Computed values

When orthorhombic NiCoTi2 (No. 38) is calculated with r2SCAN+rVV10 (remark: doubtful: the cell and its end members may not have kept one structure), the enthalpy of mixing ΔH_mix from the Cmcm end members TiCo and TiNi is 15.53 meV/atom.